Task: estimate the SCAN result for Al$_3$Pt$_5$ in Cmmm, no. 65.
Answer: calculated band gap 0.00 eV